DFT results

amorphous InGaZnO4, In atom (bonded to 5 O; 3.42 Å from the defect) at an O vacancy holding two H (charge +2; as one H on metal and a hydroxyl; the missing O was bonded to 2 In and 1 Ga; nearest metals Ga at 1.8 Å, In at 2.1 Å, In at 3.0 Å, Ga at 3.7 Å and Ga at 3.7 Å) / LAK on r2SCAN geometries (remark: such values missed their lab check, which had only other elements; a learned potential made the glass) / quadrupole coupling C_Q of ¹¹⁵In: 122 MHz
amorphous multicomponent oxide with In, Ga and Zn cations in a mole ratio of 3:1:2, In atom (bonded to 5 O; 2.79 Å from the defect) at interstitial H (charge -1; as H on metal; nearest metals In at 1.7 Å, Zn at 2.4 Å, Zn at 2.4 Å, Zn at 2.5 Å and In at 2.8 Å) / DFT-r2SCAN (remark: such values missed their lab check, which had only other elements; a learned potential made the glass; usually not the lowest form at this charge) / quadrupole coupling C_Q of ¹¹⁵In: 215 MHz / field-gradient asymmetry η: 0.70
a-In2O3, In atom (bonded to 5 O; 3.79 Å from the defect) at interstitial H (charge -1; as H on metal; nearest metals In at 1.8 Å, In at 1.9 Å, In at 2.8 Å, In at 2.9 Å and In at 3.5 Å) / LAK on r2SCAN geometries (remark: such values missed their lab check, which had only other elements; a learned potential made the glass; usually not the lowest form at this charge) / quadrupole coupling C_Q of ¹¹⁵In: 92 MHz